Simulation summary

## reaction Ir(cod)(Cp)* + O* → Ir(cyclo[CCHCHCHCH])(cod)* + OH* on Ir(111) precovered with 7.4 O per nm², 1.61 nm² cell, cod: 1,5-cyclooctadiene
r2SCAN+rVV10//rev-vdW-DF2 results
remark: the same calculation in rev-vdW-DF2 missed its lab check on clean surfaces' barriers; a lower path, on which other bonds change too, may exist
transition-state energy relative to the separately adsorbed reactants: 0.79 eV

## Ge_Si near the a-SiO2/a-InGaZnO4 interface, z = 2.4 Å into a-SiO2 (z = 0 at interface 2), bonding neighbors: 4 O
HISS results
remark: one site in one model; shallow levels aren't counted
equilibrium charge state over the entire bandgap of amorphous InGaZnO4: 0.00 e

## H–Si(100)(2×1) with one Si–H bond per dimer atom, band of the symmetric Mo-Cl stretch of Cl bonded to Mo (mixed with the motion of the slab's own bonds; one mode per cell) at the reacting site after the step Si-H* + MoCl5 → Si-MoCl4* + HCl, computational cell 1.2 nm² in area
r2SCAN+rVV10 results
remark: the product may have lower forms; less sure, as it couples to atoms that were held
contribution of the assigned motion to the band: 69 %

## amorphous In-Ga-Zn-O (In:Ga:Zn = 2:3:1), O atom (bonded to 1 Ga and 3 Zn at 1.89 to 2.11 Å), no defects, quench #6
DFT (r2SCAN) results
remark: such values missed their lab check; a learned potential made the glass
C_Q(¹⁷O): 2.67 MHz
asymmetry η_Q of the quadrupole coupling tensor: 0.55

## rupture of the Si–Br bond of the post-halogen-etch silicon model cluster Si(SiH3)3–Br by HF(aq), with 4 extra explicit water molecules and 1 M etchant, via an associative route
ωB97M-V/SMD//B3LYP-D4 results
remark: this method missed its lab check
electronic complexation energy (reactant complex minus separated reactants): -30.1 kJ mol⁻¹
E_el(adduct intermediate) − E_el(separated reactants): -71.1 kJ mol⁻¹
electronic energy of the post-reactive complex measured from the reactants at infinite separation: -85.3 kJ mol⁻¹

## 4H polytype SiC(11-20), adsorbed Br coverage 7.5 nm⁻² on the initially clean surface, reaction HBr(g) → Br(surface) + 1/2 H2(g), periodic surface cell, 1.07 nm² in area
RPBE//r2SCAN+rVV10 results
remark: r2SCAN+rVV10 missed its lab check on metals
avg. reaction energy, zero to current coverage: -0.65 eV

## ordered In0.5Ga0.5As, As PKA, zinc blende, CuAu-type order, NN shell 2 Ga + 2 In, N = 144 atoms, 0 K, recoil direction d = [-1, 0.89, 0.53] at 12° to the nearest bond, impact parameter 0.5 Å w.r.t. the Ga atom 2.4 Å ahead
r2SCAN molecular dynamics results
remark: not checked against measurements
excess energy of the relaxed damaged cell over the undamaged cell following a recoil of 10.9 eV: 4.66 eV
excess energy of the relaxed damaged cell over the undamaged cell following a recoil of 11.9 eV: 4.65 eV

## niobium subnitride (Nb2N) [P-31m], Mg diffusion by exchange with a vacancy, at a Nb lattice site with a paired Nb vacancy, rich limits bounded by the pure elements or by spontaneously forming vacancies, no competing compounds included
DFT (r2SCAN) results
remark: this method missed its lab check; diffusion in real samples may be far faster
Nb-rich activation energy for diffusion via equilibrium vacancies: 6.13 eV
N-rich activation energy for diffusion via equilibrium vacancies: 4.55 eV